Calculated properties

Compound	Case	Theory	Result
gaseous Ge(SiH3)⁻	triplet, anion of: (silyl)germanium	ωB97X-D3(BJ)	Ge partial atomic charge (Hirshfeld) -0.58 e; net Hirshfeld charge of the SiH3 fragment -0.42 e; net Hirshfeld spin population at the Ge site 1.69; sum of Hirshfeld atomic spin populations over the silyl ligand 0.31
gaseous GeF2(OH)⁻	singlet, anion of: difluoro(hydroxo)germanium	ωB97X-D3(BJ)	Ge partial atomic charge (Hirshfeld) 0.07 e; q_Hirshfeld per F atom -0.37 e; OH group charge (Hirshfeld) -0.32 e
gaseous GeH3Cl	name: chlorogermane	ωB97X-D3(BJ)	Ge partial atomic charge (Hirshfeld) 0.33 e; q_Hirshfeld per H atom -0.05 e; Cl partial atomic charge (Hirshfeld) -0.18 e
gaseous GeMe(OMe)3⁺	doublet, cation of: trimethoxy(methyl)germane	ωB97X-D3(BJ)	Ge partial atomic charge (Hirshfeld) 0.66 e; net Hirshfeld charge on the Me ligand 0.10 e; minimum Hirshfeld fragment charge q(OMe) of one methoxo ligand -0.07 e; maximum Hirshfeld group charge q(OMe) of an individual methoxo ligand 0.37 e; net Hirshfeld spin population at the Ge site 0.01; methyl Hirshfeld spin population 0.00